DFT results

Calculations on H atom adsorbed on Ru(0001) at an I precoverage of 5.9 nm⁻² (surface cell area 1.02 nm²) with r2SCAN+rVV10//rev-vdW-DF2 (remark: the same calculation in rev-vdW-DF2 missed its lab check on clean surfaces) yield an E_f [reference species: H2(g)] of -0.45 eV and a ΔE_ads relative to the clean surface (positive = weaker adsorption) of 0.28 eV.